1. reaction CH3NH2* → CH3NH* + H* on Si-terminated ZrSi2(021) (axes c < a < b): optB88-vdW//rev-vdW-DF2 (remark: the same calculation in rev-vdW-DF2 missed its lab check) forward activation barrier from the adsorbed reactant 0.77 eV, apparent activation energy relative to the gas-phase reactant -0.33 eV